Computed values

Compound & Space group & Case & Functional & Remark & Result \\
\hline
oxygen vacancy in amorphous In–Ga–Zn–O (In:Ga:Zn = 1:1:2) & - & S6 (162-atom structural model) & r²SCAN + transition-state theory & a learned potential made the glass; not checked against measurements & defect diffusivity at 100 °C in charge state +2, as log10(D in cm²/s) -18.1; defect diffusivity at 200 °C in charge state +2, as log10(D in cm²/s) -14.6; defect diffusivity at 300 °C in charge state +2, as log10(D in cm²/s) -12.3; defect diffusivity at 400 °C in charge state +2, as log10(D in cm²/s) -10.7 \\
Ru & P63/mmc & Se on Ru's site at the coherent twin boundary on (10-11) & DFT-r2SCAN & - & Bader charge of Se at the tighter fault-plane site -0.37 e; distance from Se to its nearest atom, on the tighter site in the fault plane 2.515 Å; Bader charge of Se far from the fault -0.34 e; shortest interatomic distance to Se at a site far from the fault 2.667 Å; relaxation volume far from the fault 2.6 Å^3 \\
CoCp(CO)2 adsorbed on bare anatase TiO2(101) & - & not dissociated, surface concentration 0.86E14 cm-2 & r²SCAN+rVV10 & - & shortest bond length between an O atom of the adsorbate and an Ti atom of the surface 2.39 Å; largest Co-C bond length change upon adsorption -0.043 Å; largest change in carbon-carbon bond length on adsorption 0.036 Å; largest C-O bond length change upon adsorption 0.015 Å \\
zirconium & No. 194 & one hydrogen atom captured by a single vacancy, H at a site neighboring 3 Zr & DFT-r2SCAN & - & binding energy of interstitial hydrogen to the vacancy excluding ZPE (positive for attraction) 0.28 eV; E$_b$ of interstitial H to the vacancy (with ZPE, E$_b$ > 0 for attraction) 0.31 eV \\
hydroxylated wurtzite ZnO(0001), with 5.6 bridging OH per nm² & - & band of the antisymmetric deformation of CH3 bonded to Si (6 modes per cell) at the reacting site after the step O-H* + SiMe3(NMe2) → O-SiMe3* + HNMe2, 1.1 nm² cell & r²SCAN+rVV10 & such values missed their lab check in r2SCAN+rVV10; the slab has an unscreened polarization field; the product may have lower forms & intensity-weighted band center in the harmonic approximation 1452 cm⁻¹; harmonic frequency with H replaced by D 1048 cm⁻¹ \\
wurtzite gallium nitride & No. 186 & Cl at the N position, ground-state structure at each charge state q & DD-r²SCAN & not checked against measurements & relaxation volume at charge +2, Fermi level at the top of the valence band 14.3 Å^3; charge-state +2 relaxation volume, Fermi level pinned to the conduction band edge 26.3 Å^3; dΔE_f/dε for (001) in-plane biaxial strain (positive in tension), q = +2, ε$_F$ = 0 at the VBM -344 meV/%; formation energy strain slope, uniaxial tension ∥ [100], q = +2, E$_F$ − E$_{VBM}$ = 0 -116 meV/% \\
monoclinic P21/c ZrO$_2$ & - & pinned to the (011) surface mesh of the polar phase at +2% biaxial strain, own lowest-energy film orientation & DFT-PBEsol & not checked against measurements & ε$_r$^S (static, mean) 23.0; static permittivity normal to the film (at fixed strain, with its long axis at about 45° to the film's normal, its twofold axis in the film's plane and the normal within its obtuse angle) 24.2; mean high-frequency relative permittivity 5.56; smallest principal component of the clamped static dielectric tensor 20.4; intermediate principal static dielectric constant (strain-clamped) 23.7; largest principal low-frequency dielectric constant, clamped (fixed strain) 24.9 \\
Ca-Hf co-doped wurtzite GaN with 12.5% Ca and 12.5% Hf on the cation sites & - & 0 GPa, Ga$_{36}$Ca$_6$Hf$_6$N$_{48}$ quasirandom supercell, single configuration, one polar domain & DFT-HSE06 & the same calculation in r2SCAN+rVV10 missed its lab check & piezoelectric coefficient d$_{33}$ 8.1 pm/V; piezoelectric coefficient d$_{31}$ -3.3 pm/V; piezoelectric coefficient d$_{15}$ -3.2 pm/V; clamped-film piezoelectric coefficient d33,f along c 5.23 pm/V \\